1. Au1 In1 Zr1 (F-43m, No. 216): r²SCAN largest longitudinal piezoelectric stress coefficient 0.29 C/m², largest longitudinal piezoelectric strain coefficient 2.2 pC/N, largest longitudinal piezoelectric voltage coefficient 10.7 mV m/N, largest piezoelectric shear coefficient 3.9 pC/N, hydrostatic piezoelectric coefficient 0.0 pC/N, largest coupling of a longitudinal thickness vibration 0.2 %
2. zinc-blende MgSe: r²SCAN largest longitudinal piezoelectric stress coefficient 0.25 C/m², largest longitudinal piezoelectric strain coefficient 4.8 pC/N, largest longitudinal piezoelectric voltage coefficient 79.4 mV m/N, largest piezoelectric shear coefficient 8.4 pC/N, hydrostatic piezoelectric coefficient 0.0 pC/N, largest coupling of a longitudinal thickness vibration 1.3 %
3. half-Heusler VRuSb (F-43m): r²SCAN largest longitudinal piezoelectric stress coefficient 3.02 C/m², largest longitudinal piezoelectric strain coefficient 30.0 pC/N, largest longitudinal piezoelectric voltage coefficient 53.0 mV m/N, largest piezoelectric shear coefficient 52.0 pC/N, hydrostatic piezoelectric coefficient 0.0 pC/N, largest coupling of a longitudinal thickness vibration 8.0 %